Calculated properties

crystal & theory & remark & average BEC of O [e] & average BEC of Si [e] & average BEC of Sr [e] & average BEC of Zr [e] \\
\hline
amorphous Zr76Si15Sr9 oxide & r2SCAN+rVV10 & a learned potential made the glass & -2.43 & 3.58 & 2.64 & 5.07 \\